Calculated properties

- GaSb (F-43m) at 6.25% Si occupancy of the Ga site (1.1×10²¹ Si atoms per cm³), periodic array of neutral dopants, at the undoped r2SCAN+rVV10 lattice, no spin-orbit coupling: DFT (r2SCAN) (remark: not checked against measurements) dopant scattering potential for electrons (rms matrix element times cell volume, between states 1.03 Å⁻¹ apart and 0.17 eV from the band edge) 47 eV Å³
- hydroxylated (-111) surface of monoclinic HfO2 with 2.3 terminal OH/nm² and 2.3 bridging OH/nm², band of the bend of OH bonded to Hf (one mode per cell) at the reacting site before the step O-H* + MoOCl4 → O-MoOCl3* + HCl, 1.3 nm² cell: r2SCAN+rVV10 (remark: other bonds also changed, which the equation doesn't show) share of the named motion in the band 79 %
- gas-phase ion-pair formation e⁻ + Y(NMe2)2(OH) → Y(NMe2)2⁺ + OH⁻ + e⁻: r2SCAN-D4//ωB97X-D3(BJ) (remark: not checked against measurements) thermochemical threshold energy at 0 K 8.71 eV
- GeH(SiH3)2-H + H2O2 + HCl in water, oxidation at the Ge-H bond (cluster model of SiGe), 3 further explicit waters, etchant at 1 mol/L, its parts already together, one-step oxidation: ωB97M-V/SMD//B3LYP-D4 (remark: this method missed its lab check) electronic energy of the reactant complex relative to the separated reactants -17.7 kJ/mol, electronic energy of the transition state relative to the separated reactants (Ge-O forms, H-O forms, Ge-H breaks and O-O breaks) 88.9 kJ/mol, electronic energy of the product complex relative to the separated reactants -416.0 kJ/mol
- β-Ga2O3 in C2/m, Hf on Ga's site next to a vacancy of O, on the Ga site with 6 O neighbours at a mean 2.00 Å and the O site with 3 Ga neighbours at a mean 1.87 Å, net spin 1 μB at charge +2 and 0 μB at charge +1, in a metastable form at charge +2: DD-r2SCAN + one-dimensional multiphonon theory with HSE06 coupling (remark: one charge is never the lowest (negative U); the pair isn't bound at some charges; other routes probably dominate; such values missed their lab check badly, and real capture can be far faster) direct multiphonon capture cross-section at 300 K (electron capture at charge +2) 5.6e-18 cm²
- gas-phase dissociative electron attachment e⁻ + La(iPr-fmd)3 → La(iPr-fmd)2 + iPr-fmd⁻, iPr-fmd: N,N'-diisopropylformamidinato: ωB97M-V//ωB97X-D3(BJ) (remark: not checked against measurements) thermochemical threshold energy at 0 K 3.16 eV
- amorphous InZnO_x (In/Zn = 1/1), O atom (bonded to 3 In and 1 Zn at 1.89 to 2.23 Å), defect-free, quenched sample 5: HSE06 on r2SCAN geometries (remark: such values missed their lab check; a learned potential made the glass) quadrupole coupling C_Q of ¹⁷O -2.29 MHz
- the product complex of the gas-phase ligand exchange IrH2F4 + AlH3 → IrH3F3 + AlH2F, doublet: ωB97X-D3(BJ) (remark: a species has a lower, rearranged form) entropy at 298 K and 1 bar relative to the separated reactants -136.6 J/(mol K)
- amorphous multicomponent oxide with In, Ga and Zn cations in a mole ratio of 2:1:1, Ga atom (neighbours O at 1.80, 1.83, 1.86 and 1.87 Å; nearest metal Zn at 3.13 Å; 2.27 Å from the defect) at interstitial H (charge +1; as a hydroxyl; nearest metals Ga at 2.3 Å, In at 2.6 Å, In at 2.8 Å, Ga at 3.1 Å and In at 3.2 Å): DFT (r2SCAN) (remark: such values missed their lab check; a learned potential made the glass; includes a lasting rearrangement of the glass) quadrupole coupling C_Q of ⁷¹Ga 15.0 MHz, field-gradient asymmetry η 0.04
- HfZrO4 in Pc, N on O's site, on the O site with 2 Hf + 2 Zr neighbours at a mean 2.19 Å, net spin 1 μB at charge 0 and 0 μB at charge -1, in a metastable form at charge 0: HISS (remark: one charge is never the lowest (negative U); this method missed its lab check) transition level above valence band (0/-1) 2.16 eV, transition level below conduction band (0/-1) 4.34 eV
- a bilayer of WSiGeN4 (N-Ge-N-W-N-Si-N from the bottom) on MoSi2N4 in AbBcBbA CaAbAaC stacking, sites lettered from the bottom, anions in capitals, strained to a common lattice: rev-vdW-DF2 (remark: not checked against measurements) calculated band gap 1.53 eV
- parallel-plate capacitor of wurtzite-type Al0.67Sc0.33N(0001) with both Mo(110) plates grounded, 8 cation planes thick, ordered alloy with zigzag chains of the rarer cation, bcc Mo strained to fit the film, abrupt single-domain model, with Hf in place of all the outermost cations at its top interface, polarized away from the top interface: r2SCAN+rVV10 (remark: not checked against measurements) out-of-plane polarization in the film's middle as a share of the bulk's 103 %